r2SCAN run on cubic SnAuV6 in Pm-3 finished: V 3d partial density of states at the Fermi level per eV per V atom = 1.20, Au 5d partial density of states at the Fermi level per eV per Au atom = 0.20, Sn 5s partial density of states at the Fermi level per eV per Sn atom = 0.016, Sn 5p partial density of states at the Fermi level per eV per Sn atom = 0.25
r2SCAN run on SrIr4In6 in I-42m finished: Sr 4d partial density of states at the Fermi level per eV per Sr atom = 0.29, Ir 5d partial density of states at the Fermi level per eV per Ir atom = 0.69, In 5s partial density of states at the Fermi level per eV per In atom = 0.065, In 5p partial density of states at the Fermi level per eV per In atom = 0.54
r2SCAN run on monoclinic PtPd8Te2 in C2/m finished: Pd 4d partial density of states at the Fermi level per eV per Pd atom = 0.44, Pt 5d partial density of states at the Fermi level per eV per Pt atom = 1.30, Te 5s partial density of states at the Fermi level per eV per Te atom = 0.053, Te 5p partial density of states at the Fermi level per eV per Te atom = 0.44
r2SCAN run on monoclinic In7Mg3 in C2/m finished: In 5s partial density of states at the Fermi level per eV per In atom = 0.13, In 5p partial density of states at the Fermi level per eV per In atom = 0.31
r2SCAN run on monoclinic In2Pt4Ba3 in C2/m finished: Ba 5d partial density of states at the Fermi level per eV per Ba atom = 0.28, Pt 5d partial density of states at the Fermi level per eV per Pt atom = 0.18, In 5s partial density of states at the Fermi level per eV per In atom = 0.075, In 5p partial density of states at the Fermi level per eV per In atom = 0.38
r2SCAN run on tetragonal Rh2La2AsPO2 in P4mm finished: La 5d partial density of states at the Fermi level per eV per La atom = 0.14, La 4f partial density of states at the Fermi level per eV per La atom = 0.046, Rh 4d partial density of states at the Fermi level per eV per Rh atom = 0.71, As 4s partial density of states at the Fermi level per eV per As atom = 0.005, As 4p partial density of states at the Fermi level per eV per As atom = 0.42, P 3p partial density of states at the Fermi level per eV per P atom = 0.38
r2SCAN run on orthorhombic Ag2Co2La5 in Cmce finished: La 5d partial density of states at the Fermi level per eV per La atom = 0.89, La 4f partial density of states at the Fermi level per eV per La atom = 0.099, Co 3d partial density of states at the Fermi level per eV per Co atom = 0.45, Ag 4d partial density of states at the Fermi level per eV per Ag atom = 0.037
r2SCAN run on tetragonal IrNiTa4 in I422 finished: Ta 5d partial density of states at the Fermi level per eV per Ta atom = 0.92, Ni 3d partial density of states at the Fermi level per eV per Ni atom = 0.36, Ir 5d partial density of states at the Fermi level per eV per Ir atom = 0.27
r2SCAN run on monoclinic Ag2Ca2Ge in C2/c finished: Ca 3d partial density of states at the Fermi level per eV per Ca atom = 0.18, Ag 4d partial density of states at the Fermi level per eV per Ag atom = 0.018, Ge 4s partial density of states at the Fermi level per eV per Ge atom = 0.026, Ge 4p partial density of states at the Fermi level per eV per Ge atom = 0.19
r2SCAN run on tetragonal InAu2Sr3 in P4/mmm finished: Sr 4d partial density of states at the Fermi level per eV per Sr atom = 0.59, Au 5d partial density of states at the Fermi level per eV per Au atom = 0.041, In 5s partial density of states at the Fermi level per eV per In atom = 0.042, In 5p partial density of states at the Fermi level per eV per In atom = 0.71
r2SCAN run on Zr5Al4 in P63/mcm finished: Zr 4d partial density of states at the Fermi level per eV per Zr atom = 0.94, Al 3p partial density of states at the Fermi level per eV per Al atom = 0.26
r²SCAN+rVV10 run on rhombohedral YLaSb2 in R-3m finished: La 5d partial density of states at the Fermi level per eV per La atom = 0.11, La 4f partial density of states at the Fermi level per eV per La atom = 0.027, Y 4d partial density of states at the Fermi level per eV per Y atom = 0.094, Sb 5s partial density of states at the Fermi level per eV per Sb atom = 0.00, Sb 5p partial density of states at the Fermi level per eV per Sb atom = 0.081
r2SCAN run on orthorhombic ditantalum carbide in Pnnm finished: Ta 5d partial density of states at the Fermi level per eV per Ta atom = 0.30, C 2p partial density of states at the Fermi level per eV per C atom = 0.044
r2SCAN run on orthorhombic PtRhMg4La2 in Amm2 finished: La 5d partial density of states at the Fermi level per eV per La atom = 1.02, La 4f partial density of states at the Fermi level per eV per La atom = 0.11, Rh 4d partial density of states at the Fermi level per eV per Rh atom = 0.34, Pt 5d partial density of states at the Fermi level per eV per Pt atom = 0.14
r2SCAN run on MgGaAlGe in Pm finished: Ga 4s partial density of states at the Fermi level per eV per Ga atom = 0.075, Ga 4p partial density of states at the Fermi level per eV per Ga atom = 0.27, Al 3p partial density of states at the Fermi level per eV per Al atom = 0.17, Ge 4s partial density of states at the Fermi level per eV per Ge atom = 0.047, Ge 4p partial density of states at the Fermi level per eV per Ge atom = 0.28
r2SCAN run on orthorhombic Au6Ca2GeSi in Pmmn finished: Ca 3d partial density of states at the Fermi level per eV per Ca atom = 0.26, Au 5d partial density of states at the Fermi level per eV per Au atom = 0.063, Ge 4s partial density of states at the Fermi level per eV per Ge atom = 0.045, Ge 4p partial density of states at the Fermi level per eV per Ge atom = 0.36, Si 3p partial density of states at the Fermi level per eV per Si atom = 0.32
r2SCAN run on monoclinic Pb2P3O10 in Cm finished: Pb 6s partial density of states at the Fermi level per eV per Pb atom = 0.63, Pb 6p partial density of states at the Fermi level per eV per Pb atom = 0.055, P 3p partial density of states at the Fermi level per eV per P atom = 0.021, O 2p partial density of states at the Fermi level per eV per O atom = 0.32
r2SCAN run on MgGaAl3 in P21/m finished: Ga 4s partial density of states at the Fermi level per eV per Ga atom = 0.075, Ga 4p partial density of states at the Fermi level per eV per Ga atom = 0.33, Al 3p partial density of states at the Fermi level per eV per Al atom = 0.27
r2SCAN run on rhombohedral IrRh in R-3m finished: Rh 4d partial density of states at the Fermi level per eV per Rh atom = 1.09, Ir 5d partial density of states at the Fermi level per eV per Ir atom = 0.95
r2SCAN run on orthorhombic Rh20Ca7B14 in Fmmm finished: Ca 3d partial density of states at the Fermi level per eV per Ca atom = 0.098, Rh 4d partial density of states at the Fermi level per eV per Rh atom = 0.21, B 2p partial density of states at the Fermi level per eV per B atom = 0.15
r2SCAN run on Sr2Pd5Sb3 in Ibam finished: Sr 4d partial density of states at the Fermi level per eV per Sr atom = 0.49, Pd 4d partial density of states at the Fermi level per eV per Pd atom = 0.39, Sb 5s partial density of states at the Fermi level per eV per Sb atom = 0.050, Sb 5p partial density of states at the Fermi level per eV per Sb atom = 0.71
r2SCAN run on monoclinic ZrLu15O24 in C2 finished: Lu 5d partial density of states at the Fermi level per eV per Lu atom = 0.15, Lu 4f partial density of states at the Fermi level per eV per Lu atom = 0.001, Zr 4d partial density of states at the Fermi level per eV per Zr atom = 2.43, O 2p partial density of states at the Fermi level per eV per O atom = 0.039
r2SCAN run on rhombohedral GaAu8Cu6 in R-3 finished: Cu 3d partial density of states at the Fermi level per eV per Cu atom = 0.10, Au 5d partial density of states at the Fermi level per eV per Au atom = 0.083, Ga 4s partial density of states at the Fermi level per eV per Ga atom = 0.12, Ga 4p partial density of states at the Fermi level per eV per Ga atom = 0.49
r2SCAN run on cubic Rh7Hf4Si6 in Im-3m finished: Hf 5d partial density of states at the Fermi level per eV per Hf atom = 0.42, Rh 4d partial density of states at the Fermi level per eV per Rh atom = 0.36, Si 3p partial density of states at the Fermi level per eV per Si atom = 0.10